- gas-phase dissociative electron attachment e⁻ + Si(NH2)(OMe)2 → Si(OMe)2 + NH2⁻: r²SCAN-D4//ωB97X-D3(BJ) (remark: not checked against measurements) thermodynamic energy threshold E_thr at 0 K 2.04 eV
- vacuum-separated ZrO2 (100) slab containing 8 cation planes and constructed from the tetragonal structure (space group P42/nmc), indexed on a 3.6 × 3.6 × 5.2 Å cell, with 5 H2O taken up on each face per 37 Å² cell: r²SCAN+rVV10 (remark: not checked against measurements) mean cation–O bond length for 3-coordinate O at the surface 2.10 Å, mean Bader charge of 3-coordinate oxygen at the surface -1.30 e, mean cation–OH bond distance for 1-fold coordinated OH at the surface 2.11 Å, mean net Bader charge of OH attached to 1 cation at the surface -0.68 e, mean cation–OH bond distance for 2-fold coordinated OH at the surface 2.16 Å, ⟨q_Bader⟩ of μ_2-OH at the surface -0.70 e
- vapor-phase ligand metathesis of RhCl3 with BH3 giving RhHCl2 and BH2Cl: ωB97X-D3(BJ) (remark: a ground state's spin is unsure) S(TS) − ΣS(isolated starting reactants) at 298 K and 1 bar for step 2 of 2 on the singlet path -164.8 J/(mol K), zero-point correction to the barrier measured from the separated reactants for step 2 of 2 on the singlet pathway 12.6 kJ/mol
- InN, Ga dopant on an In site: HSE (remark: this method missed its lab check) single stable charge state of the dopant 0.00 e
- reaction Ru(cyclo[CCHCHCHCHCH])(chd)* → Ru(chd)* + cyclo[CCHCHCHCHCH]* on Al-terminated RuAl(100), chd: 1,3-cyclohexadiene: r²SCAN+rVV10//rev-vdW-DF2 (remark: this method puts whole depositions too far uphill) ΔE of reaction with adsorbates at infinite separation 0.34 eV
- glassy Ga2O3, metal with a share of the trapped electrons at an O vacancy holding one H (charge -1; with two electrons trapped on metals): HSE06 ΔSCF on r²SCAN geometries (remark: not checked against measurements; a learned potential made the glass; some sites include a lasting rearrangement of the glass; most sites are probably less stable than at charge +1) 1σ scatter in ΔEB(Ga 2p) over 22 sites where the atom is Ga 0.32 eV
- polar AbA BcB configuration of parallel bilayer MoS2, at -2% biaxial strain, sites lettered from the bottom, anions in capitals: r²SCAN+rVV10 (remark: not checked against measurements) d_int (distance between the layers' facing atomic planes) 3.138 Å, electrostatic potential difference (vacuum above minus vacuum below) -48.2 mV, interlayer shear mode frequency in the rigid-layer approximation 20.6 1/cm, layer-breathing mode (LBM) frequency for rigid layers 35.7 1/cm, K-point splitting of the top two valence bands 52 meV, average electrostatic potential at the top-layer atoms relative to the bottom-layer atoms -46.7 mV
- MoOI adsorbed on Mo/Si-terminated tetragonal MoSi2(110): optB88-vdW//rev-vdW-DF2 (remark: the same calculation in rev-vdW-DF2 missed its lab check on binding energies) harmonic free energy of adsorption at 10 Pa and 200 °C -4.06 eV, harmonic free energy of adsorption at 10 Pa and 300 °C -3.75 eV, harmonic free energy of adsorption at 10 Pa and 400 °C -3.46 eV
- Si, Cr interstitial paired with B on a lattice site, charge 0, spin 5/2, about C3v symmetry, nucleus: Si with 4 Si at 2.34 to 2.36 Å, 4.81 Å from the atom with the most spin, mean of 3 alike: HSE (remark: the isotropic part lacks core polarization) ²⁹Si HFC Axx (principal value of smallest magnitude) -4.10 MHz, median-magnitude eigenvalue of A(²⁹Si) -4.16 MHz, ²⁹Si HF tensor principal value Aii (largest in magnitude) -5.03 MHz
- solid Pb(Me)4, molecular crystal, space group Pa-3, 8 formula units per primitive cell: PBE0-D4//rev-vdW-DF2 (remark: the same calculation in rev-vdW-DF2 missed its lab check on differences between like compounds; melting and decomposition are ignored; this method overstates metal-organics' vapor pressures, on average over tenfold; the crystal has an imaginary mode) log10(p_vap/Pa) at -125 °C -3.2, log10(p_vap/Pa) at -75 °C 1.3, log10(p_vap/Pa) at -25 °C 4.0, log10(p_vap/Pa) at 25 °C 5.7, sublimation temperature at 1 Torr vapor pressure 211 K
- bare Mo(110) surface, Co atom (in C6H5CoO; bonded to 6 C, and to 2 Mo of the surface) of the adsorbed product of the step CoCp(CO)2 → Co(C5H5)(CO)* + CO*, coverage 0.89 per nm²: r²SCAN ΔSCF on r²SCAN+rVV10 geometries (remark: its lab check passed, but had no case like this; its calibration, in a metal, may not carry over; the product may have lower forms; less sure for a transition metal in a compound) Co 2p3/2 BE (vs. EF, one-point calibration to experiment) 778.83 eV
- diffusion of the Al vacancy along the Σ5 (310)[001] symmetric tilt grain boundary in CsCl-type NiAl: GGA-PBEsol (remark: not checked against measurements) E_seg relative to the same defect in bulk NiAl (negative = bound) -0.80 eV
- [Ti(PO4)(OH)3(H2O)]²⁻(aq), distorted octahedral, singlet, ligand bound by 2 phosphoryl O; ligand, in any protonation state: phosphate: B3LYP-D4/C-PCM with no outer waters largest harmonic wavenumber 3809 1/cm
- MoO2(NH)Cl2(ad) → MoO2(NH)Cl(ad) + Cl(ad) on β-Mo2N(001) (Mo/N-terminated): RPBE//rev-vdW-DF2 forward barrier Ea,fwd, referenced to the adsorbed reactant 0.09 eV
- Co (Fm-3m), F trapped at a vacancy, ferromagnetic, F next to 9 Co: RPBE F Bader charge -0.71 e, V_Bader(F) 9.4 Å³, atomic magnetic moment of fluorine 0.10 μ_B, net magnetic moment change vs. the perfect lattice -1.1 μ_B
- S in place of one Si atom 5.1 Å below the Si-terminated PtSi(011) surface, axes b < a < c: rev-vdW-DF2 perpendicular height of sulfur measured from the outermost atoms of the clean surface -5.01 Å, Δr(S) relative to the lattice site 0.24 Å, S–Pt nearest-neighbour distance 2.50 Å, S–Si nearest-neighbour distance 3.05 Å, net Bader charge of S -0.31 e, maximum relaxation distance of any host atom 0.37 Å
- otherwise clean GaN(10-10) surface, reaction C2H5* → H* + C2H4(g) (β-hydride elimination; the group's β H atom goes to a surface Ga atom that is two bonds from its site) at two bonded surface atoms (Ga-C2H5 and N-H), 1.32 nm² cell: r²SCAN+rVV10 net Bader charge of the reacting H atom at the saddle point -0.37 e
- single Ti adatom on a free-standing h-BN monolayer containing a single N vacancy: rev-vdW-DF2 on r²SCAN+rVV10 geometries (remark: not checked against measurements; a trap on the path costs more to leave) penetration barrier from above, relative to the landing site 1.93 eV, out-of-plane diffusion barrier across the sheet from the bottom side, from the landing site 1.93 eV
- zinc- and hafnium-codoped wurtzite GaN, with 12.5% and 12.5% of cation sites occupied, respectively, stress-free, one quasi-random Ga36Zn6Hf6N48 cell: HSE (remark: not checked against measurements) static relative permittivity εr normal to c at constant strain 10.12, static dielectric constant along c at fixed strain 13.07
- the gas-phase dissociation Si(GeH3)Cl3 → SiCl3 + GeH3: CCSD(T)//ωB97X-D3(BJ) (remark: not checked against measurements) bond cleavage energy at 0 K 3.20 eV
- Si3Ge:Ga (P-4m2, 12.5% of Ge sites, [Ga] = 1.5×10²¹ cm⁻³), ordered alloy, periodic array of neutral dopants, at the undoped r2SCAN lattice, no spin-orbit coupling: r²SCAN (remark: the same calculation in HSE06 missed its lab check) calculated Eg(doped) − Eg(undoped), taken between host-like band edges -0.063 eV
- polar Pca2₁ phase of ZrO2 with 6.25 cat.% Si, stress-free, one quasi-random Zr30Si2O64 cell, uniform polarization reversal with the polar and spacer layers swapping roles: r²SCAN (remark: the same calculation in r2SCAN+rVV10 missed its lab check; real films switch at far lower fields) intrinsic coercive field for forward switching, from the steepest slope of the energy path 23.8 MV/cm, ideal coercive field from the steepest point of the switching energy profile, backward 6.8 MV/cm
- bare W(110), reaction HfCp(NMe2)3 → C11H22HfN3* + H* (by C-H scission; HfCp(NMe2)3 = (cyclopentadienyl)tris(dimethylamido)hafnium) at a full inhibitor layer of pyrrole (bound by pyrrole → C4H4N* + ½ H2; 4.7 per nm²), 1.48 nm² cell: optB88-vdW//r²SCAN+rVV10 (remark: not checked against measurements; a product has no bond to the surface, and might desorb) energy of the adsorbed products relative to the separated reactants -0.28 eV
- MoO2Cl2 adsorbed on freestanding graphene, coverage 0.77 per nm², intact: RPBE-D3//r²SCAN+rVV10 (remark: not checked against measurements) adsorption energy, negative when adsorption is favourable -0.40 eV
- hydroxyl-terminated wurtzite ZnO(0001) with bridging OH at a surface density of 5.6 nm⁻², surface Zn atom (bonded to 4 O, and to Cl of the adsorbate; 1.2 Å below the adsorbate-free surface's top heavy atom) beside reacted BCl3 (split into BCl (on O) and 2 × Cl (on Zn)), coverage 0.92 per nm²: r²SCAN on r²SCAN+rVV10 geometries (remark: the slab has an unscreened polarization field; other products may be lower) ground-state Bader charge of Zn 1.30 e, Bader charge of Zn with the core hole (hole charge included) 1.87 e
- HfZrO4 (Pc), interstitial N, polar orthorhombic phase, Hf and Zr in alternate (001) planes, charge +2, spin 1/2, about C1 symmetry, nucleus: N with 2 O at 1.31 to 1.37 Å, 1 Zr at 2.16 Å and 1 Hf at 2.37 Å, part of the defect and with the most spin: r²SCAN on HSE06 geometries ¹⁴N quadrupole coupling constant e²qQ/h 4.90 MHz, Voronoi atomic spin population ρ 0.562 electrons
- reaction cyclo[CH(SiH)CHCHCHCH]* → (Cp)* + SiH* on Si-terminated CoSi2(111): rev-vdW-DF2 (remark: this method missed its lab check; the barrier may be too low, as DFT didn't follow the whole path) forward barrier Ea,fwd, referenced to the adsorbed reactant 0.92 eV
- Ir2P (Fm-3m), r2SCAN structure: r²SCAN + SOC + Boltzmann transport with a constant mean free path (remark: not checked against measurements; the lattice has imaginary phonons at 295 K in one or more functionals) three-axis average of the transverse orbital MR at a field-mean free path product of 100 T nm 0.31 %, three-axis average of the transverse orbital MR at a field-mean free path product of 1000 T nm 14 %, orbital contribution to the longitudinal magnetoresistance at Bλ = 100 T nm, averaged over x, y and z 0.050 %, orbital contribution to the longitudinal magnetoresistance at Bλ = 1000 T nm, averaged over x, y and z 2.1 %
- phosphorus–technetium neutral-atom pair in isolation, lowest electronic state found, relative to the separate atoms: scalar-relativistic r²SCAN (remark: not checked against measurements; r2SCAN's free Tc atom has a configuration that isn't the lowest in CCSD(T)) interaction potential at an internuclear distance of 1.5 Å 6.549 eV, interaction potential at an internuclear distance of 1.6 Å 2.260 eV, interaction potential at an internuclear distance of 1.8 Å -1.991 eV, interaction potential at an internuclear distance of 2 Å -3.292 eV
- gaseous SH(NEtMe), name: (ethylmethylamido)hydridosulfur: binary-encounter-Bethe (BEB) theory on Hartree-Fock orbitals with an ωB97M-V threshold (remark: not checked against measurements) total electron-impact ionization cross section Q_ion(70 eV) 14.1 Å², total electron-impact ionization cross section Q_ion(100 eV) 13.7 Å², total electron-impact ionization cross section Q_ion(200 eV) 10.7 Å², total electron-impact ionization cross section Q_ion(500 eV) 6.24 Å², total electron-impact ionization cross section Q_ion(1000 eV) 3.76 Å²
- reaction Ru(EtCp)(dmpd)* → Ru(dmpd)* + (EtCp)* on Ru(0001) precovered with 5.0 H per nm², 1.59 nm² cell, dmpd: 2,4-dimethylpentadienyl: RPBE//rev-vdW-DF2 (remark: the search may have missed a lower arrangement of the layer; any barrier to entering the layer is left out; DFT didn't follow the whole path; the saddle is mainly another motion than the bond's breaking) transition-state energy relative to the gas-phase reactant 2.04 eV
- gaseous Cu(acac), name: (acetylacetonato)copper: ωB97X-D3(BJ) Hirshfeld partial charge on copper 0.41 e, acac ligand charge (Hirshfeld) -0.41 e